Computed values

compound  symmetry  functional  remark  result
Co2ZnSi  Cmmm, #65  DFT-PBEsol  doubtful: it relaxed to a cell whose proportions differ from the given one's by over 8%  average DOS within approximately ±0.4 eV of the Fermi level 0.513 states/eV per atom
Y2MnFe3Al4C2  Fmmm, #69  DFT-PBEsol  -  volume 13.4 Å^3/atom